First-principles data

PBEsol predicts that a (100)-oriented surface of SnCuInAg (Pmn21) (4.1 Å thick film) (remark: doubtful) has a DOS near EF (about ±0.2 eV) of 0.450 states/eV per atom.
LDA gives the (100) surface of C54 TiGe2 (Fddd) (11.2 Å film) a DOS near EF (about ±0.2 eV) of 0.659 states/eV per atom.
LDA gives the (10-10) surface of Mg5Au (R32) (4.6 Å film) a DOS near EF (about ±0.2 eV) of 0.499 states/eV per atom.
r2SCAN+SOC predicts that TaScC2 (R-3m) has a DOS near EF (about ±0.2 eV) of 0.125 states/eV per atom.
revPBE predicts that VO2(R) has a DOS near EF (about ±0.2 eV) of 0.801 states/eV per atom.
LDA predicts that HfZrSe2Te2 (Pm) has a DOS near EF (about ±0.2 eV) of 0.235 states/eV per atom.
PBE gives the (010) surface of Li2CuO2 (Immm) (7.4 Å film) a DOS near EF (about ±0.2 eV) of 0.658 states/eV per atom.
PBEsol gives Sn2AlAu (P-3m1) a DOS near EF (about ±0.2 eV) of 0.385 states/eV per atom.
PBE predicts that a (100)-oriented surface of BiAuTe4 (P2/m) (11.7 Å thick film) has a DOS near EF (about ±0.2 eV) of 0.477 states/eV per atom.
LDA gives CdHgScNa (P4mm) a DOS near EF (about ±0.2 eV) of 0.761 states/eV per atom and a ⟨vF⟩ of 3.785 10⁵ m/s.
AM05 predicts that rock-salt CdO (remark: doubtful) has a DOS near EF (about ±0.2 eV) of 0.042 states/eV per atom.
LDA gives the (100) surface of TaNiAl2 (I-4m2) (3.7 Å film) (remark: doubtful) a DOS near EF (about ±0.2 eV) of 0.559 states/eV per atom.